Simulation summary

With PBE, we obtain for ordered Al0.25In0.5Ga0.25N (Cm) (SL with (m, n) = (1, 1)) an average distance d_avg from Al to the 4 nearest atoms of 1.950 Å and an average distance d_avg from Ga to the 4 nearest atoms of 2.002 Å.